1. LaOBr in P4/nmm: r2SCAN+rVV10 net magnetic moment μ 0.00 μ_B/atom
2. lead magnesium chloride (PbMgCl6) in P312: r2SCAN+rVV10 E_f -1.39 eV per atom
3. strontium beryllium nitride (SrBe2N2) in I4/mcm, (103)-oriented surface: r2SCAN+rVV10 surface energy per unit area 1.38 J/m2
4. praseodymium gallate in R-3c, ion: O, by: vacancy, directions: 3: r2SCAN (on a learned potential's structures, which DFT didn't relax again where its forces were small, with any size correction from that potential's own relaxations) 3D percolation barrier for vacancy-mediated O migration 0.45 eV
5. LaCoNi3Zn in P-6m2: r2SCAN net magnetic moment μ 0.34 μ_B/atom
6. Ruddlesden-Popper barium orthostannate in I4/mmm, nitrogen at the oxygen position (NO): the study of a defect (r2SCAN, against HSE06's band edges) E_f(defect) at E_F = (E_V + E_C)/2 for the most favorable chemical potentials 2.53 eV
7. lanthanum rhodium gallium germanide (LaRh6GaGe3) in P-6m2: r2SCAN atomic volume 15.8 A^3/atom
8. TiMo2Si6 in C222, (001) surface: r2SCAN r2SCAN molecular adsorption energy of H2 -0.68 eV